formula  symmetry  case  method  remark  result
Ba$_{2}$SrTeO$_{6}$  R$\bar{3}$  -  HSE06  -  calculated direct band gap 5.398 eV
SrCa3Mg6Ga2  R3m  -  PET-OMat-S (machine-learned potential)  -  G$_{VRH}$ 14.10 GPa; modulus of elasticity (Hill average) 36.31 GPa; highest zone-center phonon frequency of the computed cell 309.0 1/cm; Ca$_{2}$Mg$_{3}$Ga–Sr$_{2}$Mg$_{3}$Ga mixing energy (R$\bar{3}$m endmembers as reference) 1.791 meV atom⁻¹; ν (Hill average) 0.288; polycrystalline longitudinal sound velocity 4.310 km s⁻¹
Sr2ZnAl  R3m  -  HISS+SOC  -  calculated VBM–CBM gap 0.00 eV
Sr2ZnO2Br2  C2/m  -  PBEsol  -  G$_{VRH}$ 20.08 GPa; modulus of elasticity (Hill average) 52.35 GPa; ν (Hill average) 0.304; polycrystalline longitudinal sound velocity 3.845 km s⁻¹; aggregate shear-wave velocity V$_{S}$ 2.041 km s⁻¹
CuAu$_{2}$AsS$_{4}$  I$\bar{4}$2m  -  MACE-MPA-0 (machine-learned potential)  without LO-TO splitting  ω$_{max}$(Γ) 252 1/cm
Sc5GaN6  P2/m  -  HSE06  -  calculated direct band gap 1.343 eV; directional harmonic mean hole mass ⟨1/m$_{h}$*⟩⁻¹ 0.406 m_e
TiMoAgAl  Pmmm  -  vdW-DF3-opt1  -  DOS near E$_{F}$ (about ±0.2 eV) 0.529 states/eV per atom; average Fermi velocity 3.186 10⁵ m/s
Al$_{4}$N$_{3}$P  Pm  -1.5% biaxial strain in the (001) plane  HISS  without LO-TO splitting  ω$_{max}$(Γ) 770 1/cm